With r2SCAN meta-GGA, we obtain for a Si–vacancy defect pair (Si_La–V_O) in A-lanthanum oxide (charge state +1, 4-coordinated O site, C1 but close to Cs symmetry) an average Si–O bond length over 3 bonds to the defect Si of 1.718 Å and a total magnetic moment (spin contribution) of 0 μ_B.
With HISS, we obtain for C on the O site (C_O) in α-alumina in #167 (N↑ − N↓ equivalent to 2 μB at q = 0 and 1 μB at q = -1) (remark: such values missed their lab check) a spectral width of the emission at T = 0 K (e⁻ capture, initial q = 0) of 0.80 eV and a luminescence band width at 0 K for capture of a hole by the defect with charge -1 of 0.79 eV.